{"compound": "Lu2MgNi9 intermetallic", "space_group": "R3m, No. 160", "system": "(01-12) face", "method": "r²SCAN", "surface energy σ [J/m²]": 2.01}
{"compound": "CoPd8 intermetallic", "space_group": "I4/mmm, No. 139", "system": "(110) face", "method": "r²SCAN", "surface energy σ [J/m²]": 1.68}
{"compound": "(116)-oriented CaSb2Se2F4 surface", "space_group": "I4/mmm, No. 139", "method": "r²SCAN", "remark": "perhaps lowered by a distortion", "surface energy σ [J/m²]": 0.19}
{"compound": "Mg2Rh3P3", "space_group": "Immm", "system": "(001) surface", "method": "r²SCAN", "surface energy σ [J/m²]": 0.76}
{"compound": "Ca8Mg8SbO4(AsO4)7F8", "space_group": "C2", "system": "(001) surface", "method": "r²SCAN", "remark": "may be polar", "surface energy σ [J/m²]": 1.16}
{"compound": "thallium telluride Tl3Te2", "space_group": "P-3m1, No. 164", "system": "(10-12) face", "method": "r²SCAN", "surface energy σ [J/m²]": 0.12}
{"compound": "Ca4PtCu3 intermetallic", "space_group": "Pmm2, No. 25", "system": "(001) face, alternative termination", "method": "r²SCAN", "surface energy σ [J/m²]": 0.59}
{"compound": "hafnium tin oxide HfSnO3", "space_group": "Amm2, No. 38", "system": "(122) face", "method": "r2SCAN+rVV10", "surface energy σ [J/m²]": 1.11}
{"compound": "LiGa intermetallic", "space_group": "Fd-3m, No. 227", "system": "(210) face", "method": "r²SCAN", "surface energy σ [J/m²]": 0.82}
{"compound": "Ca2GeO4", "space_group": "Pbam", "system": "(001) surface", "method": "r²SCAN", "surface energy σ [J/m²]": 0.80}
{"compound": "yttrium iron chromium oxide Y2FeCrO6", "space_group": "P2_1/c, No. 14", "system": "(10-1) face", "method": "r2SCAN+U", "surface energy σ [J/m²]": 1.63}
{"compound": "(101)-oriented Cd2OTe surface", "space_group": "I-42d, No. 122", "method": "r²SCAN", "surface energy σ [J/m²]": 0.41}
{"compound": "chalcopyrite LiGaTe2", "space_group": "I-42d", "system": "(211) surface", "method": "r²SCAN", "surface energy σ [J/m²]": 0.42}
{"compound": "nickel platinum silicide Ni3PtSi4", "space_group": "P2_1/m, No. 11", "system": "(210) face, NSP calculation", "method": "r²SCAN", "surface energy σ [J/m²]": 1.74}
{"compound": "(103)-oriented ordered Mg0.5Cd0.25Zn0.25Se surface", "space_group": "I-42m, No. 121", "method": "r2SCAN+rVV10", "surface energy σ [J/m²]": 0.71}
{"compound": "(112)-oriented Rb8Na16TaSb7Se32 surface", "space_group": "I-42m, No. 121", "method": "r²SCAN", "surface energy σ [J/m²]": 0.31}
{"compound": "niobium vanadium carbide Nb2VC2", "space_group": "C2/c, No. 15", "system": "(11-1) face", "method": "r²SCAN", "surface energy σ [J/m²]": 2.35}
{"compound": "Cu9Si2O8(NO3)", "space_group": "P1, No. 1", "system": "(011) face", "method": "r²SCAN", "remark": "may be polar", "surface energy σ [J/m²]": 0.45}
{"compound": "Mg8Be7SnTe16", "space_group": "I-4", "system": "(101) surface", "method": "r²SCAN", "remark": "may be polar", "surface energy σ [J/m²]": 0.40}
{"compound": "bismuth scandium oxide BiSc2O2", "space_group": "I4/mmm, No. 139", "system": "(101) face", "method": "r²SCAN", "surface energy σ [J/m²]": 0.82}
{"compound": "yttrium silicide Y5Si4", "space_group": "P4_12_12, No. 92", "system": "(112) face", "method": "r²SCAN", "surface energy σ [J/m²]": 1.33}
{"compound": "Pt2Bi3Sb", "space_group": "P21", "system": "(100) surface", "method": "r²SCAN", "surface energy σ [J/m²]": 0.59}
{"compound": "YCu2Ga3 intermetallic", "space_group": "P6/mmm, No. 191", "system": "(21-31) face", "method": "r2SCAN+rVV10", "surface energy σ [J/m²]": 1.38}
{"compound": "potassium mercury tin selenide K2HgSnSe4", "space_group": "I-42m, No. 121", "system": "(211) face", "method": "r2SCAN+rVV10", "surface energy σ [J/m²]": 0.46}